First-principles data

Calculations on Ba2SeTe [Pmmn] with HSE06 yield a calculated widest band gap in the vicinity of the Fermi level of 2.402 eV and a calculated HOMO-LUMO gap of 2.402 eV. Calculations on a neutral In-on-As antisite (site 7 of 7) in In2Al5As7 [Cm] (42-atom cell) with HLE17 (remark: doubtful) yield a calculated widest band gap in the vicinity of the Fermi level of 0.356 eV. Calculations on neutral oxygen in an interstitial position (O(i)) in ordered In0.2Ga0.4Al0.4N [Imm2, No. 44] (30 atoms per supercell) with DD-r²SCANH yield a calculated widest band gap in the vicinity of the Fermi level of 3.654 eV and a calculated HOMO-LUMO gap of 3.654 eV. With r2SCAN, we obtain for a neutral missing indium atom (v(In)) in Sc3In2AlN6 [P2/m, No. 10] (24 atoms per supercell) (remark: doubtful: the moment doesn't fit the electron count, so bands are partly filled on this k-mesh) a calculated widest band gap in the vicinity of the Fermi level of 0.875 eV and a calculated HOMO-LUMO gap of 0.000 eV. Calculations on manganese on the germanium site (Mn(Ge)) in monoclinic In2Ge2O7 (1 out of 6) with r2SCAN yield a calculated widest band gap in the vicinity of the Fermi level of 1.042 eV and a calculated HOMO-LUMO gap of 1.042 eV. In experiments on undoped In2Ge2O7 (C2/m), the band gap is 4.43 eV. Calculations on a neutral missing phosphorus atom (v(P)) in InPO4 [I-4, No. 82] (30 atoms per supercell) with LDA yield a calculated widest band gap in the vicinity of the Fermi level of 1.861 eV and a calculated HOMO-LUMO gap of 0.042 eV. Experimentally, undoped InPO4 (orthorhombic, Cmcm) has a band gap of 4.5 eV. Calculations on MgZn2Se3 [I-4m2, No. 119] with PBEsol+D3 yield a calculated widest band gap in the vicinity of the Fermi level of 1.541 eV and a calculated HOMO-LUMO gap of 1.541 eV. Calculations on Sn substituting for Ga (next to 1 In and 3 Se) in InGaSe2 [P-6m2] (1 in 12) with HISS (remark: doubtful) yield a calculated widest band gap in the vicinity of the Fermi level of 0.603 eV and a cell spin magnetic moment of 1 μB.